DFT results

compound  symmetry  experiment  functional  remark  result
Fe$_{3}$GeN  P$\bar{4}$m2  -  r2SCAN  -  mean Bader charge (Fe) 0.60 e; mean Bader charge (Ge) -0.33 e; mean Bader charge (N) -1.48 e
Y(SH)2I  P21/m  -  r²SCAN+rVV10  -  hole density of states mass 2.6 m_e; effective density of valence states at 300 K 1e+20 per cm³; distance to the next valence band 0.00 eV
Sc2AgAu3  P4mm  -  r2SCAN  -  bulk modulus 122 GPa
Bi$_{6}$Cr$_{2}$O$_{15}$  Ccc2  -  r2SCAN  -  theoretical band gap 2.5 eV
Pd$_{3}$V$_{4}$Te$_{16}$  C2/m  -  r²SCAN+rVV10  -  magnetisation 0.002 T; spin polarisation at Fermi level 11 %
La$_{2}$Pd$_{6}$BAs  R$\bar{3}$m  -  r2SCAN  -  quadrupole coupling size (B) 0.050 MHz; highest NQR line (B) 0.025 MHz; field gradient Vzz (As) 1.75 ×10²¹ V/m²; field gradient's asymmetry (As) 0.00; quadrupole coupling size (As) 13.1 MHz; highest NQR line (As) 6.57 MHz
YZn$_{4}$Ga$_{2}$  Cmmm  -  r2SCAN  -  absorption of a small sphere in water (400 to 700 nm) 11 μm²/μm³; absorption of a small sphere in water (700 to 1350 nm) 4.9 μm²/μm³
YNb$_{2}$N$_{4}$  Cmcm  -  r2SCAN  -  plasma frequency 2.66 eV; rms Fermi velocity 4.18 ×10⁵ m/s; resistivity times mean free path 34.1 ×10⁻¹⁶ Ω m²; lowest plasma frequency 1.33 eV; highest plasma frequency 4.14 eV; resistivity times mean free path along best axis 15.9 ×10⁻¹⁶ Ω m²
K$_{3}$TiF$_{6}$  P$\bar{1}$  -  r²SCAN+U  -  shear modulus 8.9 GPa; Young's modulus 24.6 GPa; Poisson ratio 0.39; density 2.74 g/cm³; hydrostatic bulk modulus 34.8 GPa; universal anisotropy index 7.3
NaTaS$_{6}$  Cc  -  r2SCAN  -  distance to the next valence band 0.05 eV
CsCoNpS$_{3}$  Cmcm  -  r²SCAN+rVV10  -  field gradient Vzz (Cs) 7.58 ×10²¹ V/m²; field gradient's asymmetry (Cs) 0.59; quadrupole coupling size (Cs) 0.628 MHz; highest NQR line (Cs) 0.130 MHz; field gradient Vzz (Co) 3.41 ×10²¹ V/m²; field gradient's asymmetry (Co) 0.33
elemental selenium  C2/m  Se (trigonal, P3121): hole mass 1.4 m_e (density-of-states)  r²SCAN+rVV10  -  electron mass within layers 0.29 m_e; electron density of states mass 0.83 m_e; effective density of conduction states at 300 K 1.9e+19 per cm³; distance to the next conduction band 0.14 eV; hole mass 0.14 m_e; hole mass within layers 0.098 m_e
SrPd$_{4}$SbAs$_{2}$  P4/mmm  -  r2SCAN  -  electrons per atom (filled shells, Pd 4d) 9.4; band centre from the Fermi level (filled shells, Pd 4d) -3.23 eV; electrons per atom (filled shells, Sb 5s) 1.6; band centre from the Fermi level (filled shells, Sb 5s) -10.22 eV; electrons per atom (filled shells, Sb 5p) 3.3; band centre from the Fermi level (filled shells, Sb 5p) -4.25 eV
RbCuGa$_{2}$Cl$_{8}$  P$\bar{3}$  -  r²SCAN+rVV10  -  volume 25 Å³/atom
Zr$_{4}$FePt  I422  -  r2SCAN  -  mean Bader charge (Zr) 0.86 e; mean Bader charge (Fe) -1.07 e; mean Bader charge (Pt) -2.36 e
Sr$_{3}$Sb$_{2}$Te$_{2}$S$_{4}$  R$\bar{3}$m  -  r²SCAN+rVV10  -  volume 29 Å³/atom
Ba5As3H  P63/mcm  -  HSE06  -  theoretical least direct gap 1.11 eV; theoretical band gap with spin-orbit coupling 1.10 eV
Mg$_{2}$Si$_{5}$N$_{8}$  Cc  -  r²SCAN shifted to the HSE06 gap  -  refractive index at long wavelengths 1.93; electronic permittivity 3.73; refractive index at 589 nm 1.96; birefringence at long wavelengths 0.023; birefringence at 589 nm 0.025; Abbe number 46
VRu2Rh8  C2/m  -  r2SCAN  -  quadrupole coupling size (Ru) 17.4 MHz; highest NQR line (Ru) 4.99 MHz
trifluoroborane  P2$_{1}$/c  -  r²SCAN+rVV10  -  electrons per atom (filled shells, B 2p) 0.8; band centre from the valence band top (filled shells, B 2p) -3.69 eV; electrons per atom (filled shells, F 2p) 5.5; band centre from the valence band top (filled shells, F 2p) -2.12 eV
La$_{3}$Al$_{2}$Ge$_{4}$  C2/m  -  r2SCAN  -  mean Bader charge (La) 1.37 e; mean Bader charge (Al) 0.91 e; mean Bader charge (Ge) -1.48 e
TlCuPuSe3  Cmcm  -  r²SCAN+rVV10  -  volume 26 Å³/atom
MgAg$_{4}$Al$_{2}$  R$\bar{3}$m  -  r2SCAN  -  resistivity times mean free path along worst axis 14.6 ×10⁻¹⁶ Ω m²
Y$_{4}$SiI$_{5}$  C2/m  -  r²SCAN+rVV10  -  interband ε2 (0.5 eV) 3.1; interband ε2 (0.75 eV) 2.6; interband ε2 (1 eV) 1.7; interband ε2 (1.25 eV) 1.4; interband ε2 (1.5 eV) 4.9; interband ε2 (2 eV) 6.8
Mg$_{5}$WRh$_{6}$  Immm  -  r2SCAN  -  resistivity times mean free path along worst axis 21.2 ×10⁻¹⁶ Ω m²
ReTc$_{2}$N  P$\bar{6}$m2  -  r2SCAN  -  field gradient Vzz (Re) -7.37 ×10²¹ V/m²; field gradient's asymmetry (Re) 0.00; quadrupole coupling size (Re) 346 MHz; highest NQR line (Re) 104 MHz; field gradient Vzz (Tc) -4.92 ×10²¹ V/m²; field gradient's asymmetry (Tc) 0.00
MgZr$_{2}$Ta  Cmmm  -  r2SCAN  elastically unstable  density 7.45 g/cm³
Ba4S  Pm-3m  -  r²SCAN+rVV10  -  states at the Fermi level per eV per atom of its element (Ba 5d) 1.08; states at the Fermi level per eV per atom of its element (S 3p) 0.064
Eu$_{2}$(AsO$_{4}$)(CO$_{3}$)  P$\bar{1}$  -  r2SCAN  -  states at the Fermi level 0.93 per eV per atom
Cu$_{5}$Au$_{6}$Ga  P2/m  -  r2SCAN  -  reflectance (450 nm) 52 %; reflectance (550 nm) 65 %; reflectance (633 nm) 77 %; reflectance (650 nm) 79 %
Y$_{6}$Si$_{2}$BiTe$_{3}$  C2/m  -  r²SCAN+rVV10  -  volume 28 Å³/atom
LiCoPdF6  P42nm  -  r²SCAN+U  -  electron density of states mass 4.8 m_e; effective density of conduction states at 300 K 2.6e+20 per cm³; distance to the next conduction band of its spin 0.00 eV; hole mass 5.6 m_e; hole density of states mass 16 m_e; effective density of valence states at 300 K 1.6e+21 per cm³